Computed values

We ran PBEsol on CaPdIn₆ (P4/mmm) and found that its reflectance at 589 nm is 71.58 %, its refractive index at 589 nm is 3.125, its extinction coefficient at 589 nm is 5.193, its refractive index at 193 nm is 0.510 and its extinction coefficient at 193 nm is 1.808. When TiMoNiGa₅ (Pmm2) is calculated with PBEsol, the reflectance at 589 nm is 47.14 %, the refractive index at 589 nm is 3.654, the extinction coefficient at 589 nm is 2.448, the refractive index at 193 nm is 1.442 and the extinction coefficient at 193 nm is 3.179. We ran LAK on Ba₂Y₂Sn₂O (I4/mmm) and found that its reflectance at 589 nm is 39.07 %, its refractive index at 589 nm is 3.095, its extinction coefficient at 589 nm is 1.884, its refractive index at 193 nm is 1.293 and its extinction coefficient at 193 nm is 1.860. We ran HSE06+BSE on MgGaSiN3 (Cc) and found that its reflectance at 589 nm is 14.22 % and its refractive index at 589 nm is 2.211. We ran mTASK on Hf₂Fe₂Ir₂TlGa (P4̄m2) and found that its reflectance at 589 nm is 51.05 %, its refractive index at 589 nm is 4.483, its extinction coefficient at 589 nm is 2.563, its refractive index at 193 nm is 1.902 and its extinction coefficient at 193 nm is 2.402. We ran r2SCAN on LaIrSbO₆ (P312) (biaxially strained by -1.5% in the (0001) plane) and found that its reflectance at 589 nm is 15.04 %, its refractive index at 589 nm is 2.265, its extinction coefficient at 589 nm is 0.053, its refractive index at 193 nm is 2.446 and its extinction coefficient at 193 nm is 1.186. We ran HSE06+BSE on hexagonal CaH₂ (initial symmetry P63/mmc) and found that its reflectance at 589 nm is 19.33 % and its refractive index at 589 nm is 2.569. When Pt₂Ni₃B₂ (C2/m) (pressurized to 1.5 GPa) is calculated with PBEsol, the reflectance at 589 nm is 59.74 %, the refractive index at 589 nm is 2.534, the extinction coefficient at 589 nm is 3.562, the refractive index at 193 nm is 1.933 and the extinction coefficient at 193 nm is 1.687. We ran r2SCAN-L on TiMoNiRu5 (Pmm2) and found that its reflectance at 589 nm is 70.38 %, its refractive index at 589 nm is 3.751, its extinction coefficient at 589 nm is 5.299, its refractive index at 193 nm is 0.741 and its extinction coefficient at 193 nm is 2.551. We ran SCAN+rVV10 on Ba₂AlPbS₆ (P4/mmm) and found that its reflectance at 589 nm is 14.31 %, its refractive index at 589 nm is 1.889, its extinction coefficient at 589 nm is 0.687, its refractive index at 193 nm is 2.011 and its extinction coefficient at 193 nm is 1.889. We ran MS2 on Ta₂Ni₅Pd₅ (Pmmm) and found that its reflectance at 589 nm is 59.71 %, its refractive index at 589 nm is 3.925, its extinction coefficient at 589 nm is 3.835, its refractive index at 193 nm is 1.117 and its extinction coefficient at 193 nm is 2.083. We ran r2SCAN on AuCd₂SnBi (P3m1) and found that its reflectance at 589 nm is 82.69 %, its refractive index at 589 nm is 1.409, its extinction coefficient at 589 nm is 5.173, its refractive index at 193 nm is 0.588 and its extinction coefficient at 193 nm is 1.739.